DFT results

Si(111), with one OH on each top Si atom, one impact of a neutral 25 eV Ar atom, incident along the normal, aimed at a point 0.1 Å from the highest Si atom, on a line that passes 0.70 Å from H 2.1 Å above the top and 0.18 Å from O 1.7 Å above the top, slab at 0 K, at the moment of the greatest force on the projectile | PBEsol on r2SCAN geometries (remark: not checked against measurements; one trajectory, not a mean) | potential energy relative to the slab at rest and the projectile at infinity 10.44 eV